Computed values

an O vacancy near the interface of orthorhombic Hf0.5Zr0.5O2(100) on amorphous Al2O3, 2.1 Å into the orthorhombic Hf0.5Zr0.5O2 from interface 1, at a site bonded to 2 Hf + 1 Zr by TASK (remark: one site in one model; the same calculation in HSE06 missed its lab check) -> Et − EV (+2/+1, o-Hf0.5Zr0.5O2) 3.84 eV, Et − EV (+1/0, o-Hf0.5Zr0.5O2) 4.17 eV, Et − EV (0/-2, o-Hf0.5Zr0.5O2) 4.93 eV
an O vacancy with added 2 H near the interface of orthorhombic Hf0.5Zr0.5O2(100) on amorphous SiO2, 5.9 Å into the orthorhombic Hf0.5Zr0.5O2 from interface 1 by DFT (r2SCAN) (remark: one site in one model; the passivant doesn't stay bonded at the defect; the same calculation in HSE06 missed its lab check) -> Et − EV (+4/+2, o-Hf0.5Zr0.5O2) 1.69 eV